DFT results

We ran rev-vdW-DF2 on the reaction Hf(CH3)Cp2* → HfCp2* + CH3* on Si-terminated HfSi(210) (axes b < c < a) and found that its Hf-C distance in the transition state (breaking bond) is 3.81 Å, its magnitude of the transition state's imaginary frequency (rigid slab) is 42 cm-1, its net Bader charge on the adsorbate in the transition state is -0.16 e and its zero-point correction to the forward barrier is -0.02 eV.